DFT results

| Compound | Symmetry | System | Functional | Remark | Margin for making oxygen at pH 7 by HSE06 [eV] |
|---|---|---|---|---|---|
| elpasolite Cs<sub>2</sub>NaScF<sub>6</sub> | Fm-3m, #225 | (111)-oriented surface | band alignment (HSE06, as a correction to r2SCAN+rVV10) | about 1.7 eV more on a face of like energy | 2.73 |
| cadmium arsenide CdAs<sub>2</sub> | I4<sub>1</sub>22, #98 | (110)-oriented surface | band alignment (HSE06, as a correction to r2SCAN+rVV10) | about 0.7 eV more on a face of like energy | -0.74 |